{"formula": "CaYAl4", "sg": "F-43m", "xc": "r²SCAN", "net magnetic moment μ [μB per atom]": 0.00}